First-principles data

an Ir atom dissolved interstitially in amorphous Ga<sub>2</sub>O<sub>3</sub> (charge +2, mean over cells) was studied in r²SCAN+rVV10 on r²SCAN geometries (remark: not checked against measurements; a learned potential made the glass; charge or spin leaves the guest in some cells; a lower path may be missing; the glass settles at the lowest site, which raises the barrier), where its migration barrier over 10 Å from the lowest-energy site equals 4.09 eV. Within HSE06 at r²SCAN's lattice, a Ta dopant on a Hf site complexed with a Si dopant on a Hf site (Ta<sub>Hf</sub>–Si<sub>Hf</sub>) in HfO<sub>2</sub> (hafnium oxide) (Pca2<sub>1</sub>, No. 29) (charge +1, C1 symmetry, local vibrational mode: the highest of 3) (remark: its lab check passed, but had no case like this; the structure may be metastable in r2SCAN) is found to have a vibrational frequency in the harmonic approximation of 896 cm-1. Within r2SCAN, (111) cleavage with Mn replacing Co atoms at the fracture plane in CoSi<sub>2</sub> (cobalt disilicide) (Fm-3m, No. 225) (fluorite-type structure, 2.05 Mn per nm² or 1 per 4 primitive cells of the plane, neutral cell, cut between atomic planes 1.53 Å apart, with Si outermost on both sides, with Mn on the relaxed surface after cleaving) is found to have a work function φ (of the face with Mn) of 4.97 eV. Within rev-vdW-DF2, atomic H adsorbed on Al-terminated Al3Ti(110) precovered with 10.0 Cl per nm² (1.4 nm² cell) (remark: this method missed its lab check on clean surfaces; the surface itself rearranges; an adsorbed state may be short-lived; the layer has a lower arrangement that the search missed; may include a further rebuilding of the surface) is found to have a ΔE<sub>f</sub> (vs. H<sub>2</sub>(g)) of -0.43 eV and a shift in adsorption energy vs. the clean surface (positive if weaker) of -0.28 eV. a single Rh adatom at an A step (with a square microfacet) of Os(0001) was studied in r²SCAN+rVV10, where its E(step foot) − E(terrace) equals -1.382 eV. The recoil ejection of F from the surface of initially clean Mo(100) surface with F at a coverage of 7.6 × 10¹⁴ cm⁻² (kick along the outward normal to the F atom, which has 2 F-Mo bonds to the surface and lies 0.01 Å below the highest atom, 0.79 nm² cell at 0 K) was studied in r2SCAN (remark: this method missed its lab check on differences between elements' cohesive energies), where its rigid dissociation energy for loss of neutral F (no atoms relaxed) equals 5.59 eV. Within PBEsol on HSE06 geometries, Zr on Si's site next to Zr on Si's site in α-quartz SiO2 (P3221) (charge -1, spin 1/2, about C1 symmetry) (remark: a lower, rearranged state exists) is found to have a total spin-up minus spin-down population of the O atoms of 0.34 electrons, a total spin-up minus spin-down population of the Si atoms of 0.02 electrons and a total spin-up minus spin-down population of the Zr atoms of 0.65 electrons. A C atom (bonded to 2 H, N and C; one of 2 alike) of gaseous ethylenediamine (isolated molecule) was studied in CCSD(T) with a fixed core hole on r²SCAN+rVV10 geometries, where its carbon 1s core-electron binding energy shift (ΔCEBE) from C bonded to 4 H in gaseous CH<sub>4</sub> equals 0.42 eV. Within rev-vdW-DF2, an ordered monolayer of the thiol C11H24OS (R-SH → RS* + ½ H2, R = 11-hydroxyundecyl) on bare Ta(110) (4.35 molecules per nm², 1 per cell) (remark: not checked against measurements) is found to have an average reaction energy per adsorbate (uncoated surface and gas as reference, negative = favourable) of -3.66 eV, an areal reaction energy ΔE/A (uncoated surface and gas as reference, ΔE < 0 favorable) of -15.9 eV/nm² and a Φ<sub>bare</sub> of 4.98 eV. a substrate-free alpha-Al<sub>2</sub>O<sub>3</sub> film (R-3c corundum) with (01-12) orientation and 8 layers of cations (indexed on a 4.8 × 4.8 × 13.0 Å cell, 2×2 cell, bare, doped with 1 La for Al per 97 Å² cell, dopants in the middle layers) was studied in PBEsol on r²SCAN+rVV10 geometries (remark: not checked against measurements), where its solution energy (taking up hexagonal La2O3 and giving off corundum) equals 3.851 eV per La and its magnitude of the doping-induced change in the vacuum-level step equals 0.28 eV. The reaction Ni* + 2 Htfac(g) → Ni(tfac)2(g) + H2(g) (tfac = trifluoroacetylacetonate) at the added Ni atom (originally bonded to 3 Ni) on (111) surface of nickel with one adatom (1.30 nm² cell) was studied in rev-vdW-DF2//r²SCAN+rVV10 (remark: not checked against measurements; another spin state is close in energy), where its energy change of the overall reaction per etched atom equals -0.64 eV. the gas-phase formation of Rh(OH)<sub>3</sub> and HCl from Rh(OH)<sub>2</sub>Cl and H<sub>2</sub>O by protonolysis was studied in transition-state theory with Eckart tunneling on r²SCAN-D4//ωB97X-D3(BJ) (remark: the same calculation in ωB97M-V missed its lab check on rates), where its log₁₀ of the second-order rate constant (cm³ molecule⁻¹ s⁻¹) in the infinite-pressure limit at 100 °C equals -19.4, its log₁₀ of the second-order rate constant (cm³ molecule⁻¹ s⁻¹) in the infinite-pressure limit at 200 °C equals -18.1, its log₁₀ of the second-order rate constant (cm³ molecule⁻¹ s⁻¹) in the infinite-pressure limit at 300 °C equals -17.2 and its log₁₀ of the second-order rate constant (cm³ molecule⁻¹ s⁻¹) in the infinite-pressure limit at 400 °C equals -16.5. the aqueous cleavage of the Si-O bond of Si(OH)3-OSi(OH)3 (a cluster model of SiO2) by water (6 further explicit waters, in pure water, associative path) was studied in PBE0-D3(BJ)/SMD//B3LYP-D4 (remark: this method missed its lab check), where its free energy of the pre-reaction complex with respect to the isolated reactants at 25 °C equals -20.7 kJ/mol, its ΔG of the first intermediate (adduct) vs. separated reactants at 25 °C equals 37.8 kJ/mol, its relative Gibbs energy of the adduct INT2 (25 °C, separated reactants as zero) equals 59.6 kJ/mol, its Int3 adduct free energy vs. free reactants (25 °C) equals 58.0 kJ/mol and its G<sub>rel</sub> of the product complex (25 °C, reference: infinitely separated reactants) equals 2.0 kJ/mol. Within r2SCAN, an O atom (bonded to 2 In, 1 Ga and 1 Zn; 2.67 Å from the defect) at an O vacancy with one H 2.6 Å away (charge -1; as H on metal; the missing O was bonded to 2 In and 2 Zn; the metals nearest to the vacant site are In at 1.6 Å, In at 2.0 Å, Zn at 2.2 Å, Zn at 2.3 Å and Ga at 3.4 Å) in reduced-density amorphous InGaZnO<sub>4</sub> (ρ = 5.24 g cm⁻³) (remark: such values missed their lab check; a learned potential made the glass; metals trap two of the electrons, and in HSE06 such forms are almost never as stable as charge +1) is found to have a C_Q (e²qQ/h) of ¹⁷O of 2.94 MHz and an asymmetry η<sub>Q</sub> of the quadrupole coupling tensor of 0.30. perovskite BaTiO3 with 1 Sc for Ti and 1 Nb for Ti in 8 formula units (lowest arrangement found, stress-free, space group Cm, pseudocubic axes a ≤ b ≤ c) was studied in PBEsol (remark: the same calculation in r2SCAN+rVV10 missed its lab check; the cell is polar, so this may be a frozen ferroelectric's response), where its polar soft-mode frequency ω<sub>SM</sub> along a equals 112 cm-1, its soft-mode frequency along the b axis equals 112 cm-1, its soft phonon frequency for polarization along c equals 150 cm-1, its ratio of the soft-mode dielectric strength to the ionic permittivity along a equals 0.13, its proportion of the ionic dielectric response along b arising from the soft phonon equals 0.13 and its soft-mode dielectric strength normalised to the sum over all polar phonons (E ∥ c) equals 0.14. 2 Al_Mg + 1 V_Mg in 16-formula-unit rock-salt MgO (lowest arrangement found, stress-free, space group I4/mmm, pseudocubic axes a ≤ b ≤ c, single domain at 0 K and fixed strain) was studied in r²SCAN+rVV10 with PBEsol's Born charges and ε∞ (remark: not checked against measurements; r2SCAN+rVV10 misses the rise in permittivity seen in real (Be,Mg)O films), where its a-axis relative permittivity between −1 and +1 MV/cm equals 22.8, its polarization change ΔP along a under an applied field of 1 MV/cm equals 1.93 μC cm⁻² and its energy storage density at 1 MV/cm along the a axis equals 0.93 J/cm³. Within r²SCAN ΔSCF on r²SCAN+rVV10 geometries, an F atom (in F5W; bonded to W; F-W 1.89 Å) of the adsorbed product of the step WF6 → WF5* + F* on clean Rh(111) (coverage 1.01 per nm²) (remark: not checked against measurements; the product may have lower forms) is found to have a F 1s BE shift, initial-state part (adsorbate-free surface WF added, reference: F bonded to W in gas-phase WF<sub>6</sub>) of -2.33 eV. Hf<sub>0.5</sub>Zr<sub>0.5</sub>O<sub>2</sub> in the polar orthorhombic Pca2_1 phase ((011) film at 0% biaxial strain, one quasi-random Hf16Zr16O64 cell, uniform polarization reversal with the polar and spacer layers swapping roles) was studied in PBEsol (remark: not checked against measurements), where its ΔE<sub>sw</sub> (switching barrier) equals 61.1 meV per formula unit and its P<sub>sp</sub> (half the switching charge along c) equals 54.4 μC cm⁻². interstitial H near the HfO<sub>2</sub>/GaN(0001) interface (5.1 Å into the GaN from interface 2, the N face, (000-1), of GaN against HfO2, bonded to 1 N at charge +1, bonded to 3 Ga at charge -1) was studied in HSE06 (remark: one site in one model; a metastable level; this method missed its lab check), where its vertical trap level above E<sub>V</sub> of GaN, charge state 0 → -1 equals 2.94 eV, its relaxation energy after the vertical transition from charge 0 to -1 equals 1.12 eV, its vertical trap level above E<sub>V</sub> of GaN, charge state -1 → 0 equals 0.93 eV, its relaxation energy after the vertical transition from charge -1 to 0 equals 0.89 eV and its total mass-weighted displacement, 0/-1 equals 2.6 amu^½ Å. Within LAK on r²SCAN geometries, a Zn atom (bonded to 4 O; 1.72 Å from the defect) at an O vacancy (charge +2; the missing O was bonded to 2 In and 2 Zn; nearest metals Zn at 1.7 Å, In at 2.2 Å, In at 2.3 Å, Zn at 2.9 Å and Zn at 3.2 Å) in a-InZnO (In:Zn = 1:2) (remark: such values missed their lab check; a learned potential made the glass) is found to have an electric quadrupole interaction constant C_Q(⁶⁷Zn) of -13.8 MHz. Within r2SCAN, a Ga atom (bonded to 4 O; 2.53 Å from the defect) at interstitial H (charge +1; as a hydroxyl; nearest metals Ga at 2.5 Å, In at 2.6 Å, In at 2.6 Å, In at 2.8 Å and Zn at 3.2 Å) in a-InGaZnO (In:Ga:Zn = 2:3:1) (remark: such values missed their lab check; a learned potential made the glass; includes a lasting rearrangement of the glass) is found to have a NQCC C_Q for Ga-71 of 8.7 MHz and an asymmetry η<sub>Q</sub> of the quadrupole coupling tensor of 0.52. Within one-shot HSE06 on r²SCAN+rVV10 orbitals and geometries, a substrate-free Hf<sub>0.5</sub>Zr<sub>0.5</sub>O<sub>2</sub> film 6 cation layers thick, cut parallel to the (001) plane of the monoclinic P21/c crystal (Hf and Zr in alternate planes, 2×1 cell, bare, doped with 1 Ce for Hf per 53 Å² cell, dopants in the outermost cation layer at the face with the lower vacuum level before doping) (remark: not checked against measurements) is found to have a Ce solution energy with fluorite CeO<sub>2</sub> as the Ce source and monoclinic HfO<sub>2</sub> as the sink of -0.383 eV per Ce. An O atom (bonded to 1 In and 3 Zn; 2.81 Å from the defect) at interstitial H (charge +1; as a hydroxyl; nearest metals In at 2.4 Å, Zn at 2.4 Å, Zn at 2.5 Å, Zn at 2.6 Å and Zn at 2.7 Å) in a-InGaZnO (In:Ga:Zn = 2:1:3) was studied in HSE06 on r²SCAN geometries (remark: such values missed their lab check; a learned potential made the glass), where its C_Q (e²qQ/h) of ¹⁷O equals 3.25 MHz. Within ωB97M-V/C-PCM//B3LYP-D4, the H<sub>3</sub>PO<sub>4</sub>-induced splitting of the Si–N bond in a water-solvated silicon nitride cluster (SiF<sub>3</sub>-NHSi(NH<sub>2</sub>)<sub>3</sub>) (3 further explicit waters, etchant at 1 mol/L, associative path) (remark: this method missed its lab check; ωB97M-V's Si-N barriers are far below those from measured etch rates) is found to have a Δ‡G at 25 °C (greatest increase from the reactants or any preceding local minimum) of 38.9 kJ/mol and a log₁₀(k<sub>TST</sub>/s⁻¹) per bond (25 °C, [etchant] = 1 M) of 6.0.